Simulation summary

non-SCC DFTB (tight binding) run on SiO₂ (space group Pccn, #56), -0.8% equibiaxial strain in (100) finished: strain energy Es = 1.036 meV per atom, average in-plane stress (tensile positive) = -1.595 GPa
PET-MAD-S 1.6+D3(BJ) (machine-learned potential) run on In₂PAs (space group I-42d, #122), +0.8% equibiaxial strain in (100) finished: strain energy Es = 0.790 meV per atom, average in-plane stress (tensile positive) = 0.580 GPa
PET-OMat-S (machine-learned potential) run on GeSiO₄ (space group Cmmm, #65), uniaxially strained by +2% along [001] finished: strain energy Es = 4.930 meV per atom, uniaxial stress (tension positive) = 8.697 GPa
PBE run on ZrO2 (space group P42/nmc), -3% biaxial strain in the (001) plane finished: strain energy Es = 36.66 meV per atom, average in-plane stress (tensile positive) = -17.22 GPa
PBE+D3 run on SnGeO₄ (space group P-42₁m, #113), shear strain of +2.25% between the [100] and [001] directions finished: strain energy Es = 1.622 meV per atom, shear stress τ = 2.007 GPa
PET-OMAD-S (machine-learned potential) run on K2TaNbO6 (space group R3m), +3% biaxial strain in the (0001) plane finished: strain energy Es = 19.98 meV per atom, average in-plane stress (tensile positive) = 7.863 GPa
LCBOP (force field) run on C, atomically thin sheet, -0.8% equibiaxial in-plane strain finished: strain energy Es = 4.372 meV per atom, average in-plane stress (tensile positive) = -3.425 N/m
PBE run on K₃RbSeTe₄ (space group Imm2, #44), -1.5% equibiaxial strain in (001) finished: strain energy Es = 2.119 meV per atom, average in-plane stress (tensile positive) = -0.423 GPa
PBEsol run on Ba2InTaO6 (space group P4/mmm), -1.5% biaxial strain in the (110) plane finished: strain energy Es = 5.761 meV per atom, average in-plane stress (tensile positive) = -4.471 GPa
PBE run on Ag (space group Fm-3m), +3.6% uniaxial strain along [110] (remark: doubtful) finished: strain energy Es = 4.736 meV per atom
Stillinger-Weber (force field) run on Zn2SSe (space group R3m), +0.75% uniaxial strain along [1-100] finished: strain energy Es = 0.314 meV per atom, uniaxial stress (tension positive) = 0.624 GPa
PBE+D3(BJ) run on chalcopyrite CuGaSe₂, (001)-plane biaxial strain: +2.4%, cell clamped out of plane finished: strain energy Es = 10.83 meV per atom, average in-plane stress (tensile positive) = 3.092 GPa